Simulation summary

Task: estimate the AM05 result for Al2PAs (P-4m2).
Answer: computed minimum direct band gap 1.401 eV

Task: estimate the optB88-vdW result for K2BaCdBiSb (I212121).
Answer: computed minimum direct band gap 0.232 eV

Task: estimate the HSE06 result for Hg2CdSeTe2 (Imm2) (at a pressure of 3 GPa).
Answer: computed minimum direct band gap 0.422 eV

Task: estimate the rVV10 result for InGa3AlN5 (R3m).
Answer: computed minimum direct band gap 0.755 eV